Calculated properties

Mo2O2I7Br (P1) | rVV10 | lowest optical phonon at the zone centre (negative if imaginary) 42.00 cm⁻¹